Computed values

DFT-r2SCAN predicts that Ag4Sc4Cd3InAl4 (Immm) has a mean distance from Cd to its 12 nearest neighbours of 3.004 Å.